Calculated properties

Crystal	Space group	System	Theory	Surface energy per unit area [J/m²]
(001)-oriented antimony telluride surface	C2/m, no. 12	-	r2SCAN+rVV10	0.15
(0001)-oriented Sc5OsZn4 surface	R-3m, no. 166	-	r2SCAN meta-GGA	1.55
andalusite (Al2SiO5)	-	(110) facet	r2SCAN meta-GGA	0.82
Mn3Co8Si5	Pm-3m	(211) surface	r2SCAN meta-GGA	2.55
(100)-oriented spinel cadmium aluminate surface	Fd-3m, no. 227	-	r2SCAN meta-GGA	1.45
(210)-oriented epsilon-cobalt monosilicide surface	-	spin-unpolarized	r2SCAN meta-GGA	2.25
Hf3InO	Cmcm	(023) surface	r2SCAN meta-GGA	1.65
HgBeSe2	I-42d	(103) surface	r2SCAN+rVV10	0.60